β-SnLi by r²SCAN → bare Drude plasma energy 4.84 eV, energy of the lowest plasmon mode 13.10 eV, plasmonic figure of merit −ε′/ε″ at 633 nm 0.18, solar absorptivity of the opaque material 35 %, visible light transmittance of a 10 nm film 16 %, hyperbolic bandwidth 0.00 eV
monoclinic Ba2LiB5O10 [P21/m] by r²SCAN → C44 30.4 GPa, C55 25.7 GPa, C66 45.0 GPa, C15 1.7 GPa, C25 -3.4 GPa, C35 12.9 GPa